Simulation summary

According to MS1, cubic manganese copper nitride MnCu3N (Pm-3m) (remark: doubtful: it includes the strain energy of another functional's geometry) has an energy of mixing from Cu4N and Mn4N in the Pm-3m structure of 166.1 meV/atom. At the DFT (LDA) level, tetragonal manganese copper nitride Mn2Cu2N (P4/mmm) (remark: doubtful: it includes the strain energy of another functional's geometry) shows an energy of mixing from Cu4N and Mn4N in the Pm-3m structure of 83.14 meV/atom.